{"formula": "otherwise H-covered Si(001)-2×1 with rebonded SB steps", "case": "reaction GaCl3(g) → GaCl2* + Cl* (dissociative adsorption) at the two atoms of the upper terrace's last dimer (bare Si and bare Si), 4.73 nm² cell", "xc": "rev-vdW-DF2//r2SCAN+rVV10", "remark": "not checked against measurements", "adsorption energy before reaction, E(adsorbed) − E(separated) [eV]": -1.58, "energy change on going from the separated reactants to the product [eV]": -2.60}